Computed values

| Compound | System | Method | Remark | k_iz (Maxwellian, T_e = 2 eV) [m³/s] | k_iz (Maxwellian, T_e = 3 eV) [m³/s] | k_iz (Maxwellian, T_e = 5 eV) [m³/s] | k_iz (Maxwellian, T_e = 10 eV) [m³/s] |
|---|---|---|---|---|---|---|---|
| gaseous Sc(tBu)Cl2 | name: (tert-butyl)dichloroscandium | binary-encounter-Bethe (BEB) theory on G0W0 levels//ωB97X-D3(BJ) | not checked against measurements | 6e-16 | 4.8e-15 | 3.2e-14 | 1.6e-13 |
| gaseous InH(OH) | name: hydrido(hydroxo)indium | binary-encounter-Bethe (BEB) theory on G0W0 levels//ωB97X-D3(BJ) | not checked against measurements | 3.4e-16 | 2.1e-15 | 1.1e-14 | 5.2e-14 |
| gaseous GeMe3(SiH3) | name: trimethyl(silyl)germane | binary-encounter-Bethe (BEB) theory on G0W0 levels//ωB97X-D3(BJ) | not checked against measurements | 4.8e-16 | 4.1e-15 | 2.7e-14 | 1.4e-13 |
| gaseous Ge(SH)4 | name: tetrakis(sulfanyl)germane | binary-encounter-Bethe (BEB) theory on G0W0 levels//ωB97X-D3(BJ) | not checked against measurements | 7.4e-16 | 5.8e-15 | 3.5e-14 | 1.6e-13 |